crystal & symmetry & system & theory & IP [eV] & experiment \\
\hline
ilmenite-type SnMnO$_3$ (0001) & R$\bar{3}$ & - & r²SCAN & 4.5 & - \\
cubic CaF$_2$ (111) & - & - & r2SCAN+rVV10 & 8.5 & CaF2 (Fm-3m): ionisation energy 11.96 eV (printed as work function, counted from valence band top) \\
Al$_3$CaLiN$_4$ (100) & I4$_1$/a & - & r²SCAN & 2.7 & - \\
CdLiBO$_3$ (001) & P$\bar{1}$ & - & r²SCAN & 6.0 & - \\
alpha-VBiPbO$_5$ (1$\bar{1}$0) & - & - & r²SCAN & 5.3 & - \\
GaScSr$_2$O$_5$ (010) & Ima2 & - & r²SCAN & 5.9 & - \\
Mg4Te3Se & P-4m2 & (114) surface & r2SCAN+rVV10 & 6.1 & - \\
Pb$_3$CaSe$_4$ (201) & Cmmm & - & r²SCAN & 4.6 & - \\
Co$_3$Ca$_4$C$_5$ (001) & P$\bar{1}$ & - & r²SCAN & 2.2 & - \\
SrP$_3$ (20$\bar{1}$) & C2/m & - & r²SCAN & 3.0 & - \\
sulvanite-type TaCu$_3$Se$_4$ (100) & - & - & r²SCAN & 4.7 & - \\
InGd$_3$O$_6$ (111) & Ia$\bar{3}$ & - & r²SCAN & 5.6 & - \\
magnetoplumbite-type Ga$_{12}$BaO$_{19}$ (10$\bar{1}$2) & - & - & r2SCAN+rVV10 & 5.2 & - \\
orthorhombic BaI$_2$ (011) & Pnma & - & r2SCAN+rVV10 & 6.3 & - \\
KAuTe & P63/mmc & (11-24) surface & r2SCAN+rVV10 & 4.0 & - \\
Mg2ZnSe2S & Cmc21 & (110) surface & r²SCAN & 6.5 & - \\